DFT results

SiO2 on Si(001) (model 3), Si atom (bonded to 1 H at 1.48 Å and 3 Si at 2.32 to 2.33 Å; bonded to the added H; 2.1 Å into the Si from the interface) at a Si vacancy with added 2 H (charge -1; spin moment 1 μB; 3.4 Å into the Si from the interface) in a stack | PBEsol ΔSCF on HSE06 geometries (remark: atoms' shifts narrowly missed their lab check; one small model of the interface; the mean of any spin-split line; the frozen core made Si's shifts 12% too large in test molecules) | core-level Si 2p binding-energy shift (relative to the same atom without the defect) -0.36 eV
HfO2/SiO2 on Si(001), Si atom (bonded to 3 O at 1.66 to 1.69 Å and 1 Hf at 2.75 Å; 1.5 Å from the defect's centre; 0.9 Å into the amorphous SiO2 from the SiO2/HfO2 interface nearest the channel's upper face) at an O vacancy (charge 0; 0.5 Å into the amorphous SiO2 from the SiO2/HfO2 interface nearest the channel's upper face) in a stack | PBEsol ΔSCF on HSE06 geometries (remark: atoms' shifts narrowly missed their lab check; one small model of the interface; the frozen core made Si's shifts 12% too large in test molecules) | core-level Si 2p binding-energy shift (relative to the same atom without the defect) -1.72 eV | initial-state part of the Si 2p shift (relative to the same atom without the defect) -1.20 eV | final-state (screening) part of the Si 2p shift (relative to the same atom without the defect) -0.52 eV
SiO2 layer on the 4H-SiC(11-20) surface, Si atom (bonded to 1 O at 1.83 Å and 3 C at 1.85 to 1.86 Å; 1.9 Å from the defect's centre; 2.3 Å into the 4H-SiC from the interface) at a C vacancy (charge +1; spin moment 1 μB; 2.2 Å into the 4H-SiC from the interface) in a stack | PBEsol ΔSCF on HSE06 geometries (remark: atoms' shifts narrowly missed their lab check; one small model of the interface; the mean of any spin-split line; atoms move off their sites; the frozen core made Si's shifts 12% too large in test molecules) | core-level Si 2p binding-energy shift (relative to the same atom without the defect) 1.37 eV